Simulation summary

Sb3Al3P2As4 (Cm) / rev-vdW-DF2 / V/N: 24.4 Å3/atom
Ti2HfCN2 (P3m1) / r2SCAN / near-Fermi-level density of states (DOS, window half-width ≈ 0.4 eV): 0.348 states/eV per atom